Simulation summary

MoOBr adsorbed on Mo(321) was studied in detailed balance with unit sticking on r2SCAN+rVV10//rev-vdW-DF2 (remark: the same calculation in rev-vdW-DF2 missed its lab check on binding energies; some starts fell apart, so it may be short-lived), where its lg(k_des/s⁻¹) at T = 200 °C equals -56.7, its lg(k_des/s⁻¹) at T = 300 °C equals -43.6 and its lg(k_des/s⁻¹) at T = 400 °C equals -34.4.
CH3CH(CH3)NH2 adsorbed on Si-terminated CoSi2(111) was studied in detailed balance with unit sticking on rev-vdW-DF2 (remark: this method missed its lab check on binding energies), where its lg(k_des/s⁻¹) at T = 200 °C equals 4.7, its lg(k_des/s⁻¹) at T = 300 °C equals 6.7 and its lg(k_des/s⁻¹) at T = 400 °C equals 8.2.
Within detailed balance with unit sticking on RPBE//rev-vdW-DF2, AlCp adsorbed on Al/Rh-terminated RhAl(110) (remark: the same calculation in rev-vdW-DF2 missed its lab check on binding energies) is found to have a lg(k_des/s⁻¹) at T = 200 °C of -8.5, a lg(k_des/s⁻¹) at T = 300 °C of -4.2 and a lg(k_des/s⁻¹) at T = 400 °C of -1.2.
Within detailed balance with unit sticking on rev-vdW-DF2, AlH2(acac) adsorbed on Ni(111) (acac: acetylacetonate) (remark: this method missed its lab check on binding energies; a bond is so stretched that an adsorbate may be little more than its pieces; a pose with a barely broken bond is lower; some starts fell apart, so it may be short-lived) is found to have a lg(k_des/s⁻¹) at T = 200 °C of -4.1, a lg(k_des/s⁻¹) at T = 300 °C of -0.1 and a lg(k_des/s⁻¹) at T = 400 °C of 2.6.
Mo(C6H6)2 adsorbed on the (110) facet of Mo3Si with Si as the terminating layer was studied in detailed balance with unit sticking on rev-vdW-DF2 (remark: this method missed its lab check on binding energies), where its lg(k_des/s⁻¹) at T = 200 °C equals 6.7, its lg(k_des/s⁻¹) at T = 300 °C equals 8.3 and its lg(k_des/s⁻¹) at T = 400 °C equals 9.4.
Within detailed balance with unit sticking on optB88-vdW//rev-vdW-DF2, SiF2 adsorbed on the (10-12) facet of NbSi2 with Si as the terminating layer (remark: the same calculation in rev-vdW-DF2 missed its lab check on binding energies) is found to have a lg(k_des/s⁻¹) at T = 200 °C of -1.4, a lg(k_des/s⁻¹) at T = 300 °C of 1.7 and a lg(k_des/s⁻¹) at T = 400 °C of 3.8.
MoO2Br2 adsorbed on Mo/N-terminated β-Mo2N(001) was studied in detailed balance with unit sticking on r2SCAN+rVV10//rev-vdW-DF2 (remark: the same calculation in rev-vdW-DF2 missed its lab check on binding energies), where its lg(k_des/s⁻¹) at T = 200 °C equals -45.6, its lg(k_des/s⁻¹) at T = 300 °C equals -34.4 and its lg(k_des/s⁻¹) at T = 400 °C equals -26.6.
Within detailed balance with unit sticking on optB88-vdW//rev-vdW-DF2, CH3C(CH3)O adsorbed on Al-terminated γ-TiAl(110) (remark: the same calculation in rev-vdW-DF2 missed its lab check on binding energies) is found to have a lg(k_des/s⁻¹) at T = 200 °C of 1.1, a lg(k_des/s⁻¹) at T = 300 °C of 4.2 and a lg(k_des/s⁻¹) at T = 400 °C of 6.3.
CH3 adsorbed on the (110) facet of Al3Ta with Al as the terminating layer was studied in detailed balance with unit sticking on RPBE//rev-vdW-DF2 (remark: the same calculation in rev-vdW-DF2 missed its lab check on binding energies), where its lg(k_des/s⁻¹) at T = 200 °C equals -2.7, its lg(k_des/s⁻¹) at T = 300 °C equals 0.4 and its lg(k_des/s⁻¹) at T = 400 °C equals 2.6.
HI_ads on tungsten (110) was studied in detailed balance with unit sticking on RPBE//rev-vdW-DF2 (remark: the same calculation in rev-vdW-DF2 missed its lab check on binding energies), where its lg(k_des/s⁻¹) at T = 200 °C equals 12.8, its lg(k_des/s⁻¹) at T = 300 °C equals 13.1 and its lg(k_des/s⁻¹) at T = 400 °C equals 13.4.
CO adsorbed on Ir(111) was studied in detailed balance with unit sticking on rev-vdW-DF2 (remark: this method missed its lab check on binding energies), where its lg(k_des/s⁻¹) at T = 200 °C equals -6.5, its lg(k_des/s⁻¹) at T = 300 °C equals -2.7 and its lg(k_des/s⁻¹) at T = 400 °C equals 0.0.
MoOCl3 adsorbed on Si-terminated tetragonal MoSi2(112) was studied in detailed balance with unit sticking on rev-vdW-DF2 (remark: this method missed its lab check on binding energies; some starts fell apart, so it may be short-lived), where its lg(k_des/s⁻¹) at T = 200 °C equals -13.4, its lg(k_des/s⁻¹) at T = 300 °C equals -7.7 and its lg(k_des/s⁻¹) at T = 400 °C equals -3.8.